A (10-11) film of Ti4Mo3 (about 11 Å thick ({433} on the underlying cubic axes), with Nb for the outermost Ti) was studied in BEEF-vdW, where its workfunction equals 3.65 eV.
The (10-10) surface of La3AuAl3Si2 [P-62m] (18.7 Å film) was studied in HSE06 hybrid DFT, where its workfunction equals 2.37 eV.
Within MS-PBEl, the (001) face of platinum bismuth selenide (PtBiSe) [P2_13] (9.7 Å film) is found to have a workfunction of 4.35 eV.
Within r2SCAN meta-GGA, the (100) face of Ir-Cu compound IrCu [C2/m] (17.1 Å film) is found to have a workfunction of 5.18 eV.
Within r2SCAN+D3(BJ), a 2D sheet of ReS3SeW [Cm] (1 layer) (remark: doubtful) is found to have a workfunction of 4.10 eV.
Within HSE06 hybrid DFT, ordered InAs0.5Sb0.5(100) [P4/nmm] (11.3 Å film) is found to have a workfunction of 4.25 eV.
Within BEEF-vdW, the (110) face of Mg-Au-Zn compound Mg3AuZn2 [P4/mmm] (7.0 Å film) is found to have a workfunction of 4.22 eV.
Within BLYP, the (100) surface of Rh5Pt2 [I4/mmm] (4.0 Å film) is found to have a workfunction of 4.15 eV.
The (11-20) face of Ru-Rh-Pd compound RuRh2Pd [R-3m] (8.0 Å film) was studied in optB86b-vdW, where its workfunction equals 4.78 eV.
The (110) face of Hf-Mn-Ir-Rh compound HfMnIrRh [F-43m] (8.9 Å film) was studied in HISS, where its workfunction equals 4.17 eV.
Within DFT-LDA, a sheet of Zr2VSe6 is found to have a workfunction of 5.80 eV.
The (001) surface of Ag2Cu3Al2 [C2/m] (20.8 Å film) was studied in vdW-DF2, where its workfunction equals 4.58 eV.